Calculations on NaHf4Ta5C8Sb2 in R-3m with r²SCAN yield a density of 11.94 g/cm³, an energy relative to the most stable decomposition products of 61 meV per atom, a crystal binding energy relative to isolated atoms of 7.38 eV/atom and a density of states at the Fermi level of 0.34 per eV per atom.
With r²SCAN, we obtain for Fe3GaB2 in P6/mmm a magnetic moment per atom of 0.0 μB per atom.
With r²SCAN, we obtain for the (111) surface of Rh3Cu in I4/mmm a surface energy σ of 2.3 J/m².
Calculations on Ru2Be in P-3m1 with r²SCAN yield a formation energy from the elements of 0.1 eV/atom.
With HSE, we obtain for InGaTeSe in P-6m2 a formation energy from the elements of -0.6 eV/atom.
With r²SCANh, we obtain for Li3LaAs2 in P-3m1 a theoretical bandgap energy of 1.1 eV.
Calculations on Zn3Si5N8 in P1 with HSE yield a theoretical min. direct gap of 2.70 eV.
Calculations on Ba4Pt2HfTiO12 in P-3m1 with HSE yield a theoretical bandgap energy of 3.6 eV.
Calculations on CoAl3O6 in R-3c with r²SCAN+U yield a theoretical min. direct gap of 3.19 eV.
With r²SCAN, we obtain for SiO2 (silica) in R-3m an ε_elec from r2SCAN of 2.11. In experiments on SiO2 (α-quartz, P3121), the electronic permittivity is 2.4.
Calculations on MgZn2O3 in Cmc21 (gap: HSE06, wavelength: 589, thickness: 500) with r²SCAN with independent particles and HSE06's gap, at long wavelengths yield a static refractive index in the independent-particle approximation of 1.82 and an IPA birefringence Δn(0) in the static limit of 0.011.
With r²SCAN, we obtain for weberite-type Gd3NbO7 in Cmcm a formation energy from the elements of -3.6 eV/atom.
With r²SCAN+rVV10, against HSE06's band edges, we obtain for Ga on Sn's site in HfSn2S6 in P-31m (remark: relaxed again to a c axis 13% shorter than its try's) a defect acceptor level above the valence band edge of 0.53 eV, a distance of the deepest charge transition level from the closer band edge of 0.53 eV, an acceptor-related emission peak energy of 0.28 eV and a classical capture barrier of 0.03 eV.
Calculations on a (010) slab of BaVO2(PO4) in P21/c with r²SCAN yield a surface energy σ of 0.6 J/m².
Calculations on Pt4Ge2SiB in P21 with GGA-PBEsol yield a compression modulus of 163 GPa.
With HSE06+D3, we obtain for Cs4Na3CaBiTe3 in C2/m a theoretical bandgap energy of 2.0 eV.